At the GW (G₀W₀@r²SCAN) level, Sc3Al2Ga2N7 (R3m) shows a calculated direct gap Eg,dir of 3.178 eV.
At the HSE06+D3(BJ) level, triclinic C12H14N4O6Zn (P-1) (at a pressure of 1 GPa) shows a calculated direct gap Eg,dir of 4.117 eV.